First-principles data

Crystal	Case	Method	Remark	Result
a-InGaZnO₄ obtained at a quenching rate of 3 K ps⁻¹	In atom (bonded to 6 O; 2.50 Å from the defect) at interstitial H (charge -1; as H on metal; nearest metals Zn at 1.6 Å, Zn at 1.9 Å, In at 2.5 Å, Zn at 2.7 Å and In at 2.8 Å)	r2SCAN	such values missed their lab check, which had only other elements; a learned potential made the glass; usually not the lowest form at this charge; includes a lasting rearrangement of the glass	¹¹⁵In C_Q 218 MHz; η (EFG) 0.63
In₂O₃ (amorphous)	In atom (bonded to 5 O; to 6 O without the defect; 3.97 Å from the defect) at interstitial H (charge -1; as H on metal; nearest metals In at 1.9 Å, In at 2.0 Å, In at 2.8 Å, In at 2.8 Å and In at 3.1 Å)	LAK on r2SCAN geometries	such values missed their lab check, which had only other elements; a learned potential made the glass; usually not the lowest form at this charge; includes a lasting rearrangement of the glass	¹¹⁵In C_Q -225 MHz
amorphous In-Ga-Zn oxide (In:Ga:Zn = 5:1:3)	In atom (bonded to 5 O; 3.59 Å from the defect) at an O vacancy holding one H (charge -1; as H on metal; the missing O was bonded to 3 In and 1 Zn; nearest metals In at 1.9 Å, Zn at 2.3 Å, In at 2.3 Å, In at 2.5 Å and In at 3.7 Å)	LAK on r2SCAN geometries	such values missed their lab check, which had only other elements; a learned potential made the glass; it may ionize in a larger cell; metals trap two of the electrons, and in HSE06 such forms are almost never as stable as charge +1	¹¹⁵In C_Q -253 MHz
amorphous multicomponent oxide with In, Ga and Zn cations in a mole ratio of 4:1:1	In atom (bonded to 6 O; 2.74 Å from the defect) at an O vacancy holding two H (charge +2; as one H on metal and a hydroxyl; the missing O was bonded to 3 In and 1 Zn; nearest metals Zn at 1.9 Å, In at 2.1 Å, In at 2.2 Å, In at 2.4 Å and In at 3.6 Å)	r2SCAN	such values missed their lab check, which had only other elements; a learned potential made the glass	¹¹⁵In C_Q 134 MHz; η (EFG) 0.88